Calculated properties

With r2SCAN+SOC, we obtain for AlYMg [P-62m] an E_f of -0.38 eV atom⁻¹.

Calculations on Te_Cl (site 2 of 2) in AuRb4ICl2 [P2/m] (on 1 of 8 sublattice sites) with RS-DDH yield a computed HOMO-LUMO energy gap ΔEHL of 2.713 eV, a total spin magnetic moment of the cell of 1 μ_B and a maximum site-projected spin moment of 0.785 μ_B.